When a Si atom (bonded to 4 Si at 2.34 to 2.37 Å; 3.8 Å from the defect's centre; 6.5 Å into the Si from the other interface) at a Si vacancy (charge 0; 8.6 Å into the Si from the interface) in a stack of SiO₂ on (110)-oriented Si is calculated with PBEsol ΔSCF on HSE06 geometries (remark: atoms' shifts narrowly missed their lab check; one small model of the interface; the frozen core made Si's shifts 12% too large in test molecules), the core-level Si 2p binding-energy shift (relative to the same atom without the defect) is -0.10 eV, the initial-state part of the Si 2p shift (relative to the same atom without the defect) is -0.05 eV and the final-state (screening) part of the Si 2p shift (relative to the same atom without the defect) is -0.05 eV.